Cu<sub>2</sub>SiO<sub>3</sub> in Cmc2<sub>1</sub>, No. 36, Ga substitutional on Si, 1 in every 6 substituted
functional: r2SCAN+D3(BJ)-ATM
cell spin magnetic moment: 1 Bohr magnetons
largest single-site spin moment (m<sub>max</sub>): 0.115 Bohr magnetons